Crystal & Symmetry & Case & Functional & Remark & Formation energy per atom [eV atom⁻¹] \\
\hline
TaIrSi & Pnma, #62 & - & rev-vdW-DF2 & doubtful: it includes the strain energy of another functional's geometry & -0.77 \\
YCuGa & C2/m & - & BEEF-vdW & - & -0.51 \\
Ba$_{2}$Sc$_{2}$P$_{2}$O & I4/mmm, #139 & - & BLYP & - & -1.83 \\
Co$_{3}$PtNi$_{2}$ & P3m1, #156 & - & MS-PBEl & doubtful: it includes the strain energy of another functional's geometry & 0.01 \\
AgAlSTe & P1, #1 & P1 order with 58% unlike pairs & LDA & doubtful: it includes the strain energy of another functional's geometry & -0.51 \\
Mg$_{2}$PbF$_{6}$ & P$\bar{3}$1m, #162 & - & RPA@r2SCAN & - & -3.34 \\
BaSmGe2 & Cmcm & - & GGA-PBEsol & - & -0.71 \\
Mo$_{2}$TaSnS$_{8}$ & Amm2, #38 & - & r2SCAN+D3(BJ) & doubtful: it includes the strain energy of another functional's geometry & -0.71 \\
MoPd$_{5}$ & P$\bar{6}$2m, #189 & - & SevenNet-l3i5 (machine-learned potential) & - & -0.09 \\
Ba2PdS & R-3m & - & HSE & - & -1.40 \\
CdGa2PbAs4 & I-42m & - & r²SCAN & - & -0.23 \\
CaFeAuSi$_{2}$ & I$\bar{4}$m2, #119 & - & OFR2 & not the ground state; doubtful: it includes the strain energy of another functional's geometry & -0.41 \\
Cu$_{3}$Co$_{2}$PtNi$_{2}$ & Fmmm, #69 & - & HSE & doubtful: it relaxed to a cell whose proportions differ from the given one's by over 8% & -0.16 \\
Ni$_{3}$AuIn$_{5}$Sn$_{3}$ & Cm, #8 & - & HSE & - & -0.22 \\
HfAlS$_{2}$ & R$\bar{3}$m, #166 & - & r²SCAN & - & -1.10 \\
Hf$_{2}$RuNiBi$_{2}$ & I$\bar{4}$2d, #122 & - & HSE & - & -0.54 \\